Simulation summary

| formula | system | method | remark | nuclear quadrupole coupling constant C_Q of ¹⁷O [MHz] |
|---|---|---|---|---|
| amorphous InGaZnO4 of low density (4.75 g/cm³) | O atom (bonded to 2 In and 1 Ga at 1.82 to 2.11 Å) (the higher in coupling of 2 such), defect-free, quenched sample 5 | HSE06 on r2SCAN geometries | such values missed their lab check; a learned potential made the glass | 5.52 |